Simulation summary

aluminum nitride, pair made of a scandium-for-aluminum substitution and a nitrogen interstitial, charge 0, spin 1/2, about Cs symmetry, nucleus: Al with 4 N at 1.81 to 1.87 Å, 1.81 Å from the atom with the most spin, mean of 2 alike | DD-PBE0 on HSE06 geometries | ²⁷Al quadrupolar coupling constant: 5.11 MHz | atomic spin population (Voronoi partitioning): 0.024 electrons
sapphire (alumina), pair made of a carbon-for-aluminum substitution and a chlorine-for-oxygen substitution, charge +1, spin 1/2, about C1 symmetry, nucleus: Al with 6 O at 1.83 to 1.97 Å, 2.71 Å from the atom with the most spin | HSE06 hybrid DFT | ²⁷Al quadrupolar coupling constant: 2.14 MHz | asymmetry parameter η: 0.64 | atomic spin population (Voronoi partitioning): 0.010 electrons | atomic s spin population ρ_s (PAW sphere): 0.004 electrons | local p-channel spin population (PAW-sphere projection): 0.005 electrons | d-orbital spin population in the atom's PAW sphere: 0.002 electrons
sinoite (disilicon dinitride oxide), pair made of an aluminum-for-silicon substitution and a fluorine-for-oxygen substitution, charge -1, spin 1/2, about C1 symmetry, nucleus: Al with 3 N at 1.83 to 1.87 Å and 1 F at 1.84 Å, part of the defect, 2.86 Å from the atom with the most spin | r2SCAN on HSE06 geometries (remark: this charge is never the stable one) | ²⁷Al quadrupolar coupling constant: 9.20 MHz | atomic spin population (Voronoi partitioning): 0.119 electrons